At the r2SCAN level, La2Ni2In3 [C2/m] shows an electrons per atom (filled shells, In 5s) of 1.1, a band centre from the Fermi level (filled shells, In 5s) of -5.89 eV, an electrons per atom (filled shells, In 5p) of 2.1 and a band centre from the Fermi level (filled shells, In 5p) of -2.64 eV.

At the r2SCAN level, VAu4 [I4/m] (remark: metallic, and in good metals electrons carry most of the heat) shows an electronic thermal conductivity by Wiedemann Franz at 300 K (PBEsol) of 15 W/(m K), a bulk over shear modulus of 3.71, a longitudinal sound speed of 3.48 km/s, a transverse sound speed of 1.55 km/s, a mean sound speed of 1.75 km/s, a Debye temperature of 202 K and a minimum lattice thermal conductivity of 0.55 W/(m K).

At the r2SCAN level, V4Cr2C3As3 [C2/c] shows a net magnetic moment of 0.00 μB per atom.

According to r2SCAN+U, MnAl2Sb2(PO4)6 [P21/c] has a net magnetic moment of 0.14 μB per atom.